| Formula | Case | Method | Remark | Initial-state energy (molecule next to the bond) referenced to the free gas and the bare glass [eV] |
|---|---|---|---|---|
| hydrogenated amorphous silicon carbonitride (SiCN:H) with 39% H (modelled as Si36N22C28H54) | reaction Si-N + CH3OH → Si-OCH3 + H-N of one molecule with one Si-N bond, at one 1.79 Å bond picked for a low product, with the attacked Si bonded to 4 N, and the leaving N to 3 Si at angles of 112° and 127° to the bond | r2SCAN+rVV10 | not checked against measurements; the glass is a bond-switching model | -0.54 |
| porous carbon-doped oxide (SiCOH) with a methyl-to-silicon ratio of 2:3 (Si27C18O45H54 supercell) | reaction Si-O + H2 → Si-H + H-O of one molecule with one Si-O bond, at one 1.64 Å bond picked for a low transition state and for a low product, with the attacked Si bonded to 3 O and 1 C, and the leaving O to 2 Si at an angle of 128° to the bond | r2SCAN on r2SCAN+rVV10 geometries | not checked against measurements; the glass is a bond-switching model | 0.14 |